Calculated properties

Calculations on BeAg2SiS4 (I-4) with r²SCAN (remark: without LO-TO splitting) yield a highest optical phonon frequency at Γ of 522 cm^-1.

With r2SCAN+rVV10, we obtain for CaSr5S6 (C2/m) (remark: without LO-TO splitting) a highest optical phonon frequency at Γ of 258 cm^-1.

With r2SCAN+U, we obtain for WCoSrO6 (C2) (remark: has imaginary modes; without LO-TO splitting) a highest optical phonon frequency at Γ of 803 cm^-1.

Calculations on KLiTmF5 (P21/c) with r²SCAN (remark: without LO-TO splitting) yield a highest optical phonon frequency at Γ of 583 cm^-1.

Calculations on Ti3WP6O24 (R3) with r²SCAN (remark: without LO-TO splitting) yield a highest optical phonon frequency at Γ of 1280 cm^-1.

Calculations on ordered Rb0.5Li0.5Br (Cmcm) with r2SCAN+rVV10 (remark: has imaginary modes; without LO-TO splitting) yield a highest optical phonon frequency at Γ of 360 cm^-1.

Calculations on Pt2La5O12 (C2/m) with r²SCAN (remark: without LO-TO splitting) yield a highest optical phonon frequency at Γ of 638 cm^-1.

With r²SCAN, we obtain for Na3CoO2 (P42/mnm) (remark: without LO-TO splitting) a highest optical phonon frequency at Γ of 770 cm^-1.

Calculations on AgCrZrS4 (Imma) with r²SCAN (remark: without LO-TO splitting) yield a highest optical phonon frequency at Γ of 372 cm^-1.

With r²SCAN, we obtain for Cr2ZnO7 (P2_1) (remark: without LO-TO splitting) a highest optical phonon frequency at Γ of 1079 cm^-1.

Calculations on L12 TiPt3 (Pm-3m) with r²SCAN (remark: without LO-TO splitting) yield a highest optical phonon frequency at Γ of 172 cm^-1.

Calculations on CuBaF6 (R-3m) with r²SCAN (remark: has imaginary modes; without LO-TO splitting) yield a highest optical phonon frequency at Γ of 559 cm^-1.

Calculations on AlBa3S4Br (Pnma) with r2SCAN+rVV10 (remark: without LO-TO splitting) yield a highest optical phonon frequency at Γ of 499 cm^-1.

Calculations on Sr3ZnO4 (Cmmm) with r²SCAN (remark: has imaginary modes; without LO-TO splitting) yield a highest optical phonon frequency at Γ of 497 cm^-1.

With r²SCAN, we obtain for ordered K0.75Na0.25Si (P2_1/c) (remark: without LO-TO splitting) a highest optical phonon frequency at Γ of 497 cm^-1.

Calculations on OsY2NaO6 (P2_1/c) with PBEsol+U (remark: without LO-TO splitting) yield a highest optical phonon frequency at Γ of 709 cm^-1.

Calculations on K2PtCl6-type TcCs2Cl6 with r2SCAN+rVV10 (remark: without LO-TO splitting) yield a highest optical phonon frequency at Γ of 327 cm^-1.

Calculations on Ti3O5 (C2/m) with r2SCAN+U (remark: without LO-TO splitting) yield a highest optical phonon frequency at Γ of 732 cm^-1.

With r²SCAN, we obtain for AlBeLa3S7 (P6_3) (remark: without LO-TO splitting) a highest optical phonon frequency at Γ of 528 cm^-1.

With r2SCAN+U, we obtain for FeCoRbF6 (P-1) (remark: has imaginary modes; without LO-TO splitting) a highest optical phonon frequency at Γ of 582 cm^-1.

With r2SCAN+rVV10, we obtain for C2H2O4Pb (P2_12_12_1) (remark: without LO-TO splitting) a highest optical phonon frequency at Γ of 3033 cm^-1.

Calculations on GaFeMn2O6 (P1) with r2SCAN+U (remark: without LO-TO splitting) yield a highest optical phonon frequency at Γ of 645 cm^-1.

Calculations on C10H14 (P2_1/c) with r2SCAN+rVV10 (remark: has imaginary modes; without LO-TO splitting) yield a highest optical phonon frequency at Γ of 3167 cm^-1.

Calculations on orthorhombic perovskite NiNaF3 with r2SCAN+U (remark: without LO-TO splitting) yield a highest optical phonon frequency at Γ of 519 cm^-1.